Crystal  Symmetry  System  Theory  Remark  Electron affinity (semilocal DFT) [eV]  Ionisation energy I at the semilocal level [eV]  expt.
Zn3TeS2 (010)  Cc  -  r2SCAN+rVV10  -  3.73  5.80  -
CsGaSe2O8 (001)  C2/m  -  r2SCAN+rVV10  about 3.0 eV more on a face of like energy  1.64  5.45  -
Ba2KPCl2 (10-10)  P63mc  -  r2SCAN+rVV10  about 0.9 eV less on a face of like energy  1.72  3.35  -
ordered ThCd0.5Zn0.5AsN (121)  Pccm  -  r2SCAN+rVV10  -  3.02  4.02  -
6H-rubidium trifluorozincate (10-10)  -  -  r2SCAN meta-GGA  -  1.70  6.74  -
CsSeH  Cmc21  (010) surface  r2SCAN meta-GGA  -  1.01  4.32  -
ordered Cd0.5Zn0.5Se (100)  P-4m2  -  r2SCAN+rVV10  -  4.51  5.87  -
ScYN2 (10-14)  R-3m  -  r2SCAN+rVV10  -  3.18  3.55  -
Ga8Zn3O3N8HF (010)  Cmc21  -  r2SCAN+rVV10  -  6.45  8.03  -
ditantalum pentoxide (100)  C2  -  r2SCAN+rVV10  the crystal distorts in a learned potential  7.11  9.91  Ta2O5 (phase not stated): electron affinity 3.3 eV
Nd2La4O9 (20-1)  C2/m  -  r2SCAN meta-GGA  4f levels left out  1.90  5.73  -
AlGa2N3 (010)  Imm2  -  r2SCAN meta-GGA  -  3.27  6.23  -
V7Nb5O30 (001)  P2  -  r2SCAN+rVV10  a learned potential puts a cut that couldn't be used 0.80 J/m² lower  6.35  8.37  -
SrBON  P21/c  (10-2) surface  r2SCAN meta-GGA  about 0.6 eV less on a face of like energy  0.94  4.79  -
Ba4Be3SiO6N2  C2  (100) surface  r2SCAN+rVV10  -  -1.75  1.66  -
WBS4  P1  (001) surface  r2SCAN+rVV10  -  3.62  5.72  -